Calculated properties

Q: What does r2SCAN+D3(BJ) give for Zn2Hg2Se2TeS [R3m] (remark: doubtful: the cell and its end members may not have kept one structure)?
A: The formation energy referenced to the R3m phases of HgZnSeTe and HgZnSeS is 20.05 meV per atom.